* Ba2PdCu3Sb4 (C222): HSE06 hybrid DFT (remark: doubtful) average DOS within approximately ±0.4 eV of the Fermi level 0.310 states/eV per atom
* Pt2 Ti1, (010) surface slab, approximately 8 Å thick: HSE06 hybrid DFT theoretical energy band gap 0.0 eV
* Ba3 Hf1 O9 Ti2 (P3̄m1, no. 164), neutral vacancy on the Ba sublattice (site 2 of 2), 30-atom simulation cell: DD-RSH-CAM theoretical widest gap in the density of states around E_F 1.722 eV, theoretical energy gap between occupied and unoccupied states 0.000 eV, net spin magnetic moment per cell 2 μB, largest single-site spin moment (m_max) 0.697 μB
* LiAlO2 (I41/amd), (110) surface, 9.6 Å film: LAK E_vac − E_VBM 6.0 eV
* Au1 Ca2 Sr2 (C2/m, no. 12), neutral vacancy on the Au sublattice, 30-atom simulation cell: r²SCAN+SOC average DOS within approximately ±0.4 eV of the Fermi level 1.020 states/eV per atom
* Ge6 Pb1 Si5 (P3m1, no. 156), neutral vacancy on the Ge sublattice (site 2 of 6), pure-element reservoirs, 36-atom supercell: DFT (PBEsol) (remark: doubtful: the cell's symmetry or starting geometry may have kept it from a lower structure) formation energy -0.4 eV
* ordered In₀.₆Ga₀.₄P₀.₂Sb₀.₈ (Imm2, no. 44), (0 1 0) slab, 8.8 Å slab: DFT-LDA (remark: doubtful: the gap is so narrow that the bands may be crossed or inverted) theoretical direct gap E_g,dir 0.107 eV
* CsTiTe2 (C2/c): DFT (PBEsol) E_form -0.8 eV per atom
* Ru3Ir (P63/mmc): r2SCAN meta-GGA cell length a 5.422 angstrom, cell parameter along the c axis 4.290 angstrom
* 6H-BaTiO₃, substitutional Sc on the Ba site (site 1 of 2), 1 of 6 replaced: HSE06 hybrid DFT theoretical widest gap in the density of states around E_F 3.091 eV, theoretical energy gap between occupied and unoccupied states 0.000 eV [measured: undoped BaTiO3 (tetragonal, P4mm): band gap 3.2 eV]
* Cd2 Te7 Zn5 (P1, no. 1), substitutional Al on the Zn site (site 2 of 5), 1 of 10 replaced: r²SCAN+D3(BJ)-ATM+SOC (remark: doubtful: it includes the strain energy of another functional's geometry) ΔE_sub 1.4 eV
* Al2 Fe2 Pt1 Rh1 Ti2 (P4̄m2, no. 115): DFT (PBEsol) cell length a 4.204 angstrom, cell parameter along the c axis 5.945 angstrom